First-principles data

Crystal; Space group; Method; Result
SrGe2P2; P42mc; r2SCAN + spin-orbit coupling; "hole-band spin splitting 0.00 meV; conduction-electron spin splitting 5 meV"
Cs2LiCuCl6; I4/mmm; r2SCAN + spin-orbit coupling; "hole-band spin splitting 0.00 meV; coefficient α of the SOC-induced valence-band spin splitting 0.00 eV Å; conduction-electron spin splitting 0.00 meV; conduction band spin splitting parameter αc 0.00 eV Å"
Y6O5F8; P1; r2SCAN + spin-orbit coupling; "hole-band spin splitting 0.00 meV; conduction-electron spin splitting 0.00 meV"
tin(IV) fluoride; Ccce; r2SCAN + spin-orbit coupling; "hole-band spin splitting 0.00 meV; coefficient α of the SOC-induced valence-band spin splitting 0.00 eV Å; conduction-electron spin splitting 0.00 meV; conduction band spin splitting parameter αc 0.00 eV Å"
cesium hydrogen monofluorophosphate; P-1; r2SCAN + spin-orbit coupling; "hole-band spin splitting 0.00 meV; coefficient α of the SOC-induced valence-band spin splitting 0.00 eV Å; conduction-electron spin splitting 0.00 meV; conduction band spin splitting parameter αc 0.00 eV Å"
K4ZnW3O12; P-1; r2SCAN + spin-orbit coupling; "hole-band spin splitting 0.00 meV; coefficient α of the SOC-induced valence-band spin splitting 0.00 eV Å; conduction-electron spin splitting 0.00 meV; conduction band spin splitting parameter αc 0.00 eV Å"
BaHfV2O8; P-3m1; r2SCAN + spin-orbit coupling; "hole-band spin splitting 0.00 meV; coefficient α of the SOC-induced valence-band spin splitting 0.00 eV Å; conduction-electron spin splitting 0.00 meV; conduction band spin splitting parameter αc 0.00 eV Å"
Ba2HOBr; Cmme; r2SCAN + spin-orbit coupling; "hole-band spin splitting 0.00 meV; coefficient α of the SOC-induced valence-band spin splitting 0.00 eV Å; conduction-electron spin splitting 0.00 meV; conduction band spin splitting parameter αc 0.00 eV Å"
CdSe2O5; C2/c; r2SCAN + spin-orbit coupling; "hole-band spin splitting 0.00 meV; coefficient α of the SOC-induced valence-band spin splitting 0.00 eV Å; conduction-electron spin splitting 0.00 meV; conduction band spin splitting parameter αc 0.00 eV Å"
lanthanum silver oxysulfide; Pcca; r2SCAN + spin-orbit coupling; "hole-band spin splitting 0.00 meV; coefficient α of the SOC-induced valence-band spin splitting 0.00 eV Å; conduction-electron spin splitting 0.00 meV; conduction band spin splitting parameter αc 0.00 eV Å"
Ba2Pd(OH)6; P21/c; r2SCAN + spin-orbit coupling; "hole-band spin splitting 0.00 meV; coefficient α of the SOC-induced valence-band spin splitting 0.00 eV Å; conduction-electron spin splitting 0.00 meV; conduction band spin splitting parameter αc 0.00 eV Å"
BaAg4Br6; I-42m; r2SCAN + spin-orbit coupling; "hole-band spin splitting 0.00 meV; coefficient α of the SOC-induced valence-band spin splitting 0.06 eV Å; conduction-electron spin splitting 0.00 meV"
C13H10O3S4; P-1; r2SCAN + spin-orbit coupling; "hole-band spin splitting 0.00 meV; coefficient α of the SOC-induced valence-band spin splitting 0.00 eV Å; conduction-electron spin splitting 0.00 meV; conduction band spin splitting parameter αc 0.00 eV Å"
Ag2Cd3(P2O7)2; P-1; r2SCAN + spin-orbit coupling; "hole-band spin splitting 0.00 meV; coefficient α of the SOC-induced valence-band spin splitting 0.00 eV Å; conduction-electron spin splitting 0.00 meV; conduction band spin splitting parameter αc 0.00 eV Å"
InHfF5; Immm; r2SCAN + spin-orbit coupling; "hole-band spin splitting 0.00 meV; coefficient α of the SOC-induced valence-band spin splitting 0.00 eV Å; conduction-electron spin splitting 0.00 meV; conduction band spin splitting parameter αc 0.00 eV Å"
Fr2Li2HfTe4; C222; r2SCAN + spin-orbit coupling; "hole-band spin splitting 4 meV; coefficient α of the SOC-induced valence-band spin splitting 0.13 eV Å; conduction-electron spin splitting 7 meV; conduction band spin splitting parameter αc 0.11 eV Å"